Calculated properties

Crystal  Symmetry  System  Method  Result
FeCo3Al2  P-3m1  -  r2SCAN+rVV10  D$_{calc}$ 7.07 g/cm3; ΔE vs. competing phases 26 meV atom⁻¹; atomisation energy per atom 4.98 eV per atom; electronic density of states at the Fermi level N(E$_{F}$) 0.32 per eV per atom
Sn$_{3}$Cd$_{2}$O$_{8}$  No. 212  -  r2SCAN, without spin-orbit coupling, averaged at 300 K, over all directions  average effective mass of holes 7.01 m0
HgCuSe$_{2}$  No. 14  temperature: 300, grain: 20  Boltzmann equation in r2SCAN  r2SCAN BTE mode-averaged phonon linewidth normalized by frequency at 300 K 15.64 %
LaAsTe  No. 62  -  r2SCAN+rVV10  ΔH$_{f}$ -1.52 eV per atom